## Cs2Pt3S2Se2 in Fmm2, -2% biaxial strain in the (001) plane
PBE results
mean atomic volume: 30 Å³ per atom

## AlGaN2 in P3m1, trigonal, uniaxial strain ε = +2% along [11-20]
PBEsol results
remark: without LO-TO splitting
highest phonon wavenumber at q = 0 (without LO–TO splitting): 694 cm-1

## InAl5Ag6O12 in P-31m, trigonal
PBE results
calculated E_g^dir: 1.443 eV

## VZrSe4 in Pc, monoclinic
PBEsol results
shortest Zr–neighbor distance in the first coordination shell: 2.547 Å
maximum first-shell Zr–neighbour separation r_max: 2.772 Å

## LiSi2N3 in Cmc21, orthorhombic, strained +3.38% in shear between [100] and [001]
PET-OMat-S (machine-learned potential) results
energy difference ΔE with respect to the unstrained lattice: 3.694 meV/atom
shear stress τ: 3.479 GPa

## ZnO
PET-MAD-S 1.6 (machine-learned potential) results
stiffness matrix element C44: 37.47 GPa
expt.: C44 44 GPa (hexagonal)

## Mn3CoLi2O8 in C2/m, monoclinic
PBE+U results
largest local magnetic moment (spin contribution): 3.870 Bohr magnetons

## PtCoMn2 in P4/mmm, tetragonal
TPSS results
net spin moment: 2.3 μB per atom